DFT results

K₂HgNp₃O₁₂ (potassium mercury neptunium oxide) in C2/m by r²SCAN shifted to the HSE06 gap → calculated onset–gap separation (E_onset − E_gap) 0.80 eV, lowest photon energy with direct absorption coefficient α_dir ≥ 10 μm⁻¹ 3.76 eV, linear absorption coefficient (direct transitions, 589 nm) 0.00 per μm, ideal PCE at 0.5 μm absorber thickness (direct transitions only) 2.5 %
Cs3ScU2Te6 in C2/m by r²SCAN+rVV10 shifted to the HSE06 gap → calculated onset–gap separation (E_onset − E_gap) 0.04 eV, lowest photon energy with direct absorption coefficient α_dir ≥ 10 μm⁻¹ 1.29 eV, linear absorption coefficient (direct transitions, 589 nm) 2.5 per μm, ideal PCE at 0.5 μm absorber thickness (direct transitions only) 31.3 %
Fe₂NbBr₈ (iron niobium bromide) in C2/m by r²SCAN+U+rVV10 shifted to the HSE06 gap → calculated onset–gap separation (E_onset − E_gap) 0.11 eV, lowest photon energy with direct absorption coefficient α_dir ≥ 10 μm⁻¹ 2.27 eV, linear absorption coefficient (direct transitions, 589 nm) 0.017 per μm, ideal PCE at 0.5 μm absorber thickness (direct transitions only) 21.0 %
BiInS₂ (bismuth indium sulfide) in P3m1 by r²SCAN+rVV10 shifted to the HSE06 gap → calculated onset–gap separation (E_onset − E_gap) 0.18 eV, lowest photon energy with direct absorption coefficient α_dir ≥ 10 μm⁻¹ 1.94 eV, linear absorption coefficient (direct transitions, 589 nm) 14 per μm, ideal PCE at 0.5 μm absorber thickness (direct transitions only) 24.2 %
Ba₂MgUS₆ (barium magnesium uranium sulfide) in P2₁/c by r²SCAN+rVV10 shifted to the HSE06 gap → calculated onset–gap separation (E_onset − E_gap) 0.45 eV, lowest photon energy with direct absorption coefficient α_dir ≥ 10 μm⁻¹ 2.59 eV, linear absorption coefficient (direct transitions, 589 nm) 0.00 per μm, ideal PCE at 0.5 μm absorber thickness (direct transitions only) 13.0 %
RbPd₂F₅ (rubidium palladium fluoride) in Imma by r²SCAN shifted to the HSE06 gap → calculated onset–gap separation (E_onset − E_gap) 0.17 eV, lowest photon energy with direct absorption coefficient α_dir ≥ 10 μm⁻¹ 3.89 eV, linear absorption coefficient (direct transitions, 589 nm) 0.00 per μm, ideal PCE at 0.5 μm absorber thickness (direct transitions only) 7.0 %
SrAuNpTe₃ (strontium gold neptunium telluride) in Cmcm by r²SCAN+rVV10 shifted to the HSE06 gap → calculated onset–gap separation (E_onset − E_gap) 0.22 eV, lowest photon energy with direct absorption coefficient α_dir ≥ 10 μm⁻¹ 2.10 eV, linear absorption coefficient (direct transitions, 589 nm) 10 per μm, ideal PCE at 0.5 μm absorber thickness (direct transitions only) 25.7 %
RbTlPbO₃ (rubidium thallium lead oxide) in P2₁/m by r²SCAN shifted to the HSE06 gap → calculated onset–gap separation (E_onset − E_gap) 0.43 eV, lowest photon energy with direct absorption coefficient α_dir ≥ 10 μm⁻¹ 3.20 eV, linear absorption coefficient (direct transitions, 589 nm) 0.00 per μm, ideal PCE at 0.5 μm absorber thickness (direct transitions only) 9.9 %
Na₄CmO₄ in C2/m by r²SCAN shifted to the HSE06 gap → calculated onset–gap separation (E_onset − E_gap) 0.08 eV, lowest photon energy with direct absorption coefficient α_dir ≥ 10 μm⁻¹ 3.24 eV, linear absorption coefficient (direct transitions, 589 nm) 5.8 per μm, ideal PCE at 0.5 μm absorber thickness (direct transitions only) 20.7 %
C10H6Cl4GaNSe2 in P-1 by r²SCAN+rVV10 shifted to the HSE06 gap → calculated onset–gap separation (E_onset − E_gap) 0.11 eV, lowest photon energy with direct absorption coefficient α_dir ≥ 10 μm⁻¹ 2.17 eV, linear absorption coefficient (direct transitions, 589 nm) 5.3 per μm, ideal PCE at 0.5 μm absorber thickness (direct transitions only) 24.3 %
Rb₂ZnBiH (rubidium zinc bismuth hydride) in P2₁/m by r²SCAN+rVV10 shifted to the HSE06 gap → calculated onset–gap separation (E_onset − E_gap) 0.03 eV, lowest photon energy with direct absorption coefficient α_dir ≥ 10 μm⁻¹ 1.81 eV, ideal PCE at 0.5 μm absorber thickness (direct transitions only) 28.1 %
Mo₂NCl₇ in P1̄ by r²SCAN+U+rVV10 shifted to the HSE06 gap → calculated onset–gap separation (E_onset − E_gap) 0.16 eV, lowest photon energy with direct absorption coefficient α_dir ≥ 10 μm⁻¹ 2.59 eV, linear absorption coefficient (direct transitions, 589 nm) 1.1 per μm, ideal PCE at 0.5 μm absorber thickness (direct transitions only) 23.5 %